Computed values

At the ωB97X-D3(BJ) level, the transition state of the gas-phase ligand exchange BBr3 + Al(N(CH3)2)3 → BBr2N(CH3)2 + Al(N(CH3)2)2Br (singlet path, step 2 of 2) shows an Al–Br distance (bond formed in the reaction) of 2.36 angstrom and a Mayer bond order (MBO) of the Al–Br bond created during the reaction of 0.83.